DFT results

A Si dangling bond (backed by three Si, a model of the Pb1 centre) with added F (charge 0; 0.2 Å into the Si from the interface; nearest its centre are F at 0.8 Å, Si at 0.8 Å and Si at 2.5 Å) in a stack of SiO$_2$ on (001) silicon (model 3) was studied in PBEsol on HSE06 geometries (remark: atoms' shifts narrowly missed their lab check; one small model of the interface), where its initial-state O 1s binding-energy shift caused by the defect (one atom 3.1 Å from the defect's centre) equals -0.12 eV, its initial-state Si 2p binding-energy shift caused by the defect (one atom 3.5 Å from the defect's centre) equals -0.03 eV, its initial-state O 1s binding-energy shift caused by the defect (one atom 3.5 Å from the defect's centre) equals 0.03 eV, its initial-state O 1s binding-energy shift caused by the defect (one atom 3.7 Å from the defect's centre) equals -0.09 eV, its initial-state Si 2p binding-energy shift caused by the defect (one atom 3.7 Å from the defect's centre) equals -0.03 eV and its initial-state O 1s binding-energy shift caused by the defect (one atom 3.8 Å from the defect's centre, the lower in value of 2 sorts there) equals -0.02 eV.

A Si dangling bond (backed by three C) with added F (charge +2; at the interface; nearest its centre are F at 0.8 Å, Si at 0.8 Å and C at 2.2 Å) in a stack of SiO2 on 4H-SiC(11-20) was studied in PBEsol on HSE06 geometries (remark: atoms' shifts narrowly missed their lab check; one small model of the interface; includes a wider rearrangement of the stack), where its initial-state O 1s binding-energy shift caused by the defect (one atom 3.4 Å from the defect's centre) equals 1.07 eV, its initial-state C 1s binding-energy shift caused by the defect (one atom 3.4 Å from the defect's centre) equals 0.68 eV, its initial-state Si 2p binding-energy shift caused by the defect (one atom 3.7 Å from the defect's centre) equals 0.98 eV, its initial-state C 1s binding-energy shift caused by the defect (one atom 3.8 Å from the defect's centre) equals 0.75 eV, its initial-state Si 2p binding-energy shift caused by the defect (one atom 3.8 Å from the defect's centre) equals 0.98 eV and its initial-state Si 2p binding-energy shift caused by the defect (one atom 3.9 Å from the defect's centre) equals 0.76 eV.

Within PBEsol on HSE06 geometries, an O vacancy (charge 0; 1.5 Å into the monoclinic HfO2 from the interface; nearest its centre are Hf at 2.0 Å, Hf at 2.1 Å and Hf at 2.3 Å) in a stack of m-phase HfO$_2$(001) on an amorphous SiO$_2$ layer (remark: atoms' shifts narrowly missed their lab check; one small model of the interface) is found to have an initial-state O 1s binding-energy shift caused by the defect (one atom 3.6 Å from the defect's centre) of 0.01 eV and an initial-state Hf 4f binding-energy shift caused by the defect (one atom 3.9 Å from the defect's centre) of 0.01 eV.

A Si dangling bond (backed by two Si and one O) with added OH (charge 0; 0.2 Å into the amorphous SiO2 from the Si/SiO2 interface at the channel's upper face; nearest its centre are O at 0.5 Å, H at 1.0 Å and Si at 1.3 Å) in a stack of film of HfO$_2$ on SiO$_2$-covered Si(001) was studied in PBEsol on HSE06 geometries (remark: atoms' shifts narrowly missed their lab check; one small model of the interface), where its initial-state O 1s binding-energy shift caused by the defect (one atom 3.7 Å from the defect's centre) equals 0.08 eV, its initial-state Si 2p binding-energy shift caused by the defect (one atom 3.9 Å from the defect's centre) equals -0.02 eV, its initial-state Si 2p binding-energy shift caused by the defect (one atom 4.0 Å from the defect's centre, the lower in value of 2 sorts there) equals -0.01 eV, its initial-state Si 2p binding-energy shift caused by the defect (one atom 4.0 Å from the defect's centre, the higher in value of 2 sorts there) equals 0.07 eV, its initial-state Si 2p binding-energy shift caused by the defect (one atom 4.1 Å from the defect's centre) equals 0.06 eV and its initial-state Si 2p binding-energy shift caused by the defect (one atom 4.7 Å from the defect's centre) equals -0.01 eV.

Within PBEsol on HSE06 geometries, a Ga vacancy with added H (charge +1; spin moment 1 μB; 2.8 Å into the amorphous InGaZnO4 from the interface; nearest its centre are H at 0.7 Å, O at 1.5 Å and O at 1.9 Å) in a stack of a-SiO$_2$-coated a-InGaZnO$_4$ (remark: atoms' shifts narrowly missed their lab check; one small model of the interface; includes a wider rearrangement of the stack) is found to have an initial-state O 1s binding-energy shift caused by the defect (one atom 3.2 Å from the defect's centre) of 0.38 eV, an initial-state Ga 2p binding-energy shift caused by the defect (one atom 3.2 Å from the defect's centre, the lower in value of 2 sorts there) of -0.21 eV, an initial-state Ga 2p binding-energy shift caused by the defect (one atom 3.2 Å from the defect's centre, the higher in value of 2 sorts there) of 0.09 eV, an initial-state In 3d binding-energy shift caused by the defect (one atom 3.3 Å from the defect's centre) of 0.18 eV, an initial-state In 3d binding-energy shift caused by the defect (one atom 3.5 Å from the defect's centre) of 0.76 eV and an initial-state O 1s binding-energy shift caused by the defect (one atom 3.5 Å from the defect's centre, the 3rd highest in value of 3 sorts there) of -0.01 eV.